tetragonal Sr4BaZn (space group P4/mmm, tetragonal)
functional: MACE-MPA-0 (machine-learned potential)
maximum zone-centre vibrational frequency of the computational cell: 107.4 cm-1

cubic CaPdF6 (space group Fm-3m, cubic)
functional: DFT (PBEsol)
remark: doubtful
electron band mass: 1.62 m_e

ScO2 (space group P-1), +3% uniaxial strain along [001], other dimensions held
functional: hybrid DFT (HSE06)
N(E) within ~0.2 eV of EF: 0.115 states/eV per atom
energy relative to the unstrained structure: 6.707 meV/atom
axial stress under uniaxial loading (tensile positive): 6.279 GPa

rhombohedral ordered ZnSn0.5Ge0.5O3 (space group R3, rhombohedral)
functional: DFT (PBEsol)
static εr: 15.7

trigonal Zr3S5Te (space group P3m1, trigonal), at a pressure of 6 GPa
functional: r2SCAN+D3(BJ)
atomic volume: 21.3 A^3/atom

cubic TiAg2Al (space group Fm-3m, cubic)
functional: DFT (PBEsol)
calculated density: 7.485 g/cm^3
mean nearest-neighbour distance: 2.756 Å
lattice parameter a: 6.365 Å
avg. NN distance at the Ag site (8 neighbors): 2.756 Å

cubic CoMgSb (space group F-43m, cubic)
functional: MACE-MPA-0 (machine-learned potential)
Hill shear modulus: 35.95 GPa
Hill-averaged Young's modulus: 92.92 GPa
elastic modulus C11: 125.0 GPa
elastic modulus C12: 49.36 GPa
elastic modulus C44: 34.77 GPa
νH: 0.292

rhombohedral ordered Mg0.5Hg0.5S (space group R-3m, rhombohedral)
functional: DFT (LDA)
remark: doubtful: it includes the strain energy of another functional's geometry
E_f: -0.82 eV atom⁻¹

T′-phase La2CuO4
functional: HISS
N(E) within ~0.2 eV of EF: 0.081 states/eV per atom

tetragonal WRh4 (space group I4/mmm, tetragonal)
functional: DFT (PBEsol)
elastic modulus C33: 471.5 GPa
elastic modulus C44: 188.7 GPa
νH: 0.275
polycrystalline P-wave velocity: 5.933 km s⁻¹
transverse wave speed cT in a polycrystalline solid: 3.308 km s⁻¹
θD^el: 455.5 K

orthorhombic BaAgZn2Ga (space group Imm2, orthorhombic), at a pressure of 1 GPa
functional: HSEsol+SOC
atomic volume: 21.8 A^3/atom

monoclinic ordered Hg0.75Zn0.25Te (space group Pm, monoclinic), uniaxial strain ε = -3.6% along [100]
functional: PET-MAD-S 1.6+D3(BJ) (machine-learned potential)
atomic volume: 32.5 A^3/atom

monoclinic GaBi3Se3Te3 (space group Pm, monoclinic)
functional: r2SCAN+rVV10
electron band mass: 0.35 m_e

monoclinic ordered PdSnSe2.5S0.5 (space group Cm, monoclinic)
functional: r2SCAN+rVV10
electron band mass: 0.33 m_e

tetragonal Ca4CuZn (space group P4/mmm, tetragonal), constrained to the Ca4AuZn lattice
functional: DFT (r2SCAN)
ab-plane electron-phonon resistivity at 300 K: 24.00 uOhm cm
c-axis ρe-ph at 300 K: 16.71 uOhm cm
λ: 0.387
mean free path of electrons at 300 K: 8.465 nm

LaAu2Sn2 (space group I4/mmm)
functional: DFT (r2SCAN)
E_f: -0.62 eV atom⁻¹

AlSi3C3N (space group Pm)
functional: DFT (PBEsol)
E_f: -0.53 eV atom⁻¹

trigonal Ga2AlPAs2 (space group P3m1, trigonal)
functional: TPSSh
theoretical minimum direct band gap: 1.795 eV

rhombohedral CaZnBr2 (space group R-3m, rhombohedral)
functional: DFT (LDA)
remark: doubtful: it relaxed to a cell whose proportions differ from the given one's by over 8%
elastic modulus C44: 4.52 GPa
νH: 0.280
polycrystalline P-wave velocity: 2.527 km s⁻¹
transverse wave speed cT in a polycrystalline solid: 1.397 km s⁻¹
θD^el: 147.0 K

V2WMo (space group Fm-3m), at 1.5 GPa
functional: hybrid DFT (HSE06)
lowest ω_opt(Γ) (< 0 if imaginary): 186.7 cm-1

α′-CoFe, (110) biaxial strain, ε∥ = +2.4%, ε⊥ = 0
functional: hybrid DFT (HSE06)
lowest ω_opt(Γ) (< 0 if imaginary): 240.2 cm-1

FeCo2AlC (space group P4/mmm), -1% biaxial strain in the (100) plane
functional: DFT (r2SCAN)
remark: without LO-TO splitting
maximum zone-center phonon frequency (no LO-TO splitting): 741 cm-1

triclinic ordered Zn1.5Hg0.5WO4 (space group P1, triclinic)
functional: DFT (PBEsol)
lowest ω_opt(Γ) (< 0 if imaginary): 33.26 cm-1
average high-frequency dielectric constant: 7.189
static refractive index n(0) averaged over directions: 2.681

orthorhombic HfNbTa2Ge2 (space group Cmcm, orthorhombic), at a pressure of 10 GPa
functional: DFT (PBEsol)
atomic volume: 16.6 A^3/atom

cubic SnS2 (space group Fd-3m, cubic)
functional: hybrid DFT (HSE06)
lowest ω_opt(Γ) (< 0 if imaginary): 64.14 cm-1

orthorhombic ordered Ga0.6Al0.4P0.6Sb0.4 (space group Imm2, orthorhombic), (001) biaxial strain, ε∥ = -3%, ε⊥ = 0
functional: PET-OMat-S (machine-learned potential)
lowest ω_opt(Γ) (< 0 if imaginary): 40.75 cm-1

trigonal ZrNbAlC (space group P-3m1, trigonal)
functional: DFT (r2SCAN)
atomic volume: 15.9 A^3/atom

orthorhombic Al3BSbAs3 (space group Amm2, orthorhombic)
functional: mBJ
mh* (harmonic average over directions): 0.279 m_e

monoclinic ordered Sn0.375Si0.125Ge0.5 (space group Pm, monoclinic)
functional: DFT (r2SCAN)
N(E) within ~0.4 eV of EF: 0.061 states/eV per atom
maximum zone-centre vibrational frequency of the computational cell: 359.7 cm-1
excess enthalpy over a mechanical mixture of Pmna SnGe and Pmna SiGe: 29.65 meV/atom

hexagonal Ti2GaN (space group P63/mmc, hexagonal), constrained to the Ti2AlN lattice
functional: DFT (PBEsol)
ab-plane electron-phonon resistivity at 300 K: 20.06 uOhm cm
c-axis ρe-ph at 300 K: 21.94 uOhm cm
λ: 0.239
mean free path of electrons at 300 K: 8.656 nm

monoclinic PbP2O6 (space group C2/m, monoclinic)
functional: HSEsol
remark: without LO-TO splitting
maximum zone-center phonon frequency (no LO-TO splitting): 1279 cm-1

cubic Pb2FeWO6 (space group Fm-3m, cubic)
functional: AM05
net magnetic moment μ: 0.40 μB/atom